SiC [P3m1], N-for-C substitution (site 4 of 5), 5% N / r2SCAN meta-GGA / lattice parameter along the a axis: 3.073 Å / lattice constant c: 12.56 Å / mean dopant-site bond length (CN = 4): 1.918 Å / lattice volume change on a per-atom basis: -0.527 %
Cd2Zn2S3Se [Pmm2], neutral S vacancy (next to 2 Cd and 2 Zn), 32-atom cell, from the pure elements / DFT-LDA / E_f: 3.24 eV
Rb2Zr3OF12 [R-3m], neutral interstitial Rb, 36-atom cell / DFT (PBEsol) / maximum displacement of a host atom from its unrelaxed position: 0.804 Å
Cd2ZnS3 [P3m1], Sb substituting for S (next to 4 Cd), 1 in 12 / vdW-DF-cx (remark: doubtful: the moment doesn't fit the electron count, so bands are partly filled on this k-mesh) / total spin magnetic moment of the cell: 0.556 Bohr magnetons / largest atomic spin magnetic moment: 0.268 Bohr magnetons
NaAlSi [P4/nmm], neutral Na vacancy, 24-atom cell, from the pure elements / BLYP / E_f: 0.91 eV
Cd4SeTe3 [R3m] / DFT (PBEsol) / computed largest spacing between adjacent energy levels near the Fermi level: 0.322 eV / computed energy separation between the highest filled and lowest empty states: 0.322 eV
Pt3PdSi2 [C222], In-for-Pd substitution, 1 in 4 / DFT (PBE) / ΔE_sub: 2.46 eV
TiMoSe4 [P-6m2], neutral Mo vacancy, 24-atom cell / PBE+D3(BJ) / mean outward displacement of first-shell atoms from the defect site: -0.022 Å / maximum displacement of a host atom from its unrelaxed position: 0.031 Å
wurtzite ZnO [P63mc], (10-10) surface, 11.4 Å film / PBEsol+D3 / computed E_g^dir: 1.083 eV [observed: bulk ZnO (wurtzite, P63mc): band gap 3.37 eV (bulk)]
α-SnS [Pnma], (110) face, 3.8 Å film / rev-vdW-DF2 / IP: 5.41 eV [observed: SnS (Pnma): ionisation energy 4.71 eV (single crystal, 300 K, XPS)]
SiGe5 [I-4m2], (100) face, 6.0 Å film, hydrogen-capped / DFT (PBE) / computed E_g^dir: 1.454 eV
BeZnGe2As2P2 [C2] / mBJ (remark: doubtful) / electron band mass: 0.51 m_0